A missing silicon atom in beta-N₄Si₃ (ground-state configuration in each charge state) was studied in r²SCAN (remark: the supercell may bias an open shell's anisotropy; not checked against measurements), where its strain derivative of the defect formation energy, dE_f/dε, for biaxial tension in the (001) plane, q = -1, EF at the VBM equals 74 meV/%, its lowest slope of formation energy vs. tensile strain among defect orientations, uniaxial stress along [100], charge -1, Fermi level at the valence band maximum equals -55 meV/% and its upper limit over orientations of the formation energy vs. tensile strain slope, uniaxial stress along [100], charge -1, Fermi energy at the valence band edge equals 104 meV/%. a t-HfO₂ (101) slab in vacuum (P42/nmc, 5 cation layers) (indexed in a 3.6 × 3.6 × 5.2 Å basis, double-sided H₂O adsorption, 1 per side per 45 Å² cell) was studied in r2SCAN+rVV10 (remark: not checked against measurements), where its bulk-referenced out-of-plane strain between cation planes 1 and 2 (labeled from the surface, two-face average) equals -0.6 % and its bulk-referenced out-of-plane strain between cation planes 2 and 3 (labeled from the surface, two-face average) equals -0.1 %. Within r²SCAN, a Si dangling bond (backed by two Si and one Ge) near the interface of HfO2/SiO2 on Si0.75Ge0.25(001) strained to Si (0.5 Å into the Si0.75Ge0.25 from interface 1, the upper (001) face of Si0.75Ge0.25 against SiO2) (remark: one site in one model; the same calculation in HSE06 failed its lab check on Si and SiC) is found to have a spacing of the (q/q−1) and (q+1/q) charge transition levels, U_eff = ε(q/q−1) − ε(q+1/q), at q = 0 of 0.61 eV. the reaction 2 RhAl(s) + RhF6(g) → 2 AlF3(s) + 3 Rh(s) was studied in RPBE//rev-vdW-DF2 (remark: this method missed its lab check, putting depositions too far uphill), where its electronic contribution to the reaction energy equals -13.90 eV, its ΔrG at 200 °C, pi = 1 bar for every gas equals -12.70 eV, its ΔrG at 300 °C, pi = 1 bar for every gas equals -12.48 eV and its ΔrG at 400 °C, pi = 1 bar for every gas equals -12.25 eV. Within r2SCAN with spin–orbit coupling + Boltzmann transport with a constant mean free path, LiPd2Sn (space group Fm-3m) (r2SCAN structure) (remark: the same calculation in r2SCAN missed its lab check; the lattice has imaginary phonons at 295 K in one or more functionals) is found to have a weak-field ordinary Hall coefficient at 295 K of 0.055 ×10⁻¹⁰ m³/C. Within ωB97X-D3(BJ), gaseous Ge(NH2)4 (name: tetraaminogermane) is found to have a zero-point energy of 2.839 eV. Nickel on the carbon site in 3C-CSi (charge state 0, defect concentration 1×10²⁰ cm⁻³, T = 300 K, within the RTA) was studied in PBEsol (partly with r2SCAN force constants) + T-matrix and Boltzmann transport (remark: the same calculation in r2SCAN missed its lab check; may not be converged in the phonon mesh; from a small supercell, whose images affect the defect strongly; the force constants are rough), where its frequency below which phonons carry 50% of the heat equals 4.8 THz and its phonon MFP Λ at κ_cum/κL = 50% equals 86 nm. Within r2SCAN+rVV10, the reaction Mo(PhEt)2 → Mo(PhEt)* + PhEt* (Mo(PhEt)2 = bis(ethylbenzene)molybdenum) at a full inhibitor layer of ethanol (bound by EtOH → C2H5O* + ½ H2; 6.7 per nm²), less one molecule per cell, on clean (100) surface of TiN (1.78 nm² surface unit cell) (remark: not checked against measurements) is found to have an energy change of reaction from isolated reactants to adsorbed products of -0.60 eV.